## Sc substituted for Al at the metastable coincidence heterointerface between (111)-oriented Al3Sc and N-terminated (000-1)-oriented wurtzite AlN, antisite coverage of 1 per 1.16 nm², lattice matching 4:13 (surface cells), θ = 13.9°, ε(AlN) = 3.2%, 3.2%
RPBE results
remark: the same calculation in r2SCAN missed its lab check; an idealized interface, with no sites tried inside the AlN; the clean interface may be only metastable; the fracture surfaces are metastable; the conductor would break within itself first; includes a transfer of charge that parted faces wouldn't have
Rice–Wang strengthening energy per antisite atom on the AlN fracture surface (positive if strengthening, negative if embrittling): -4.16 eV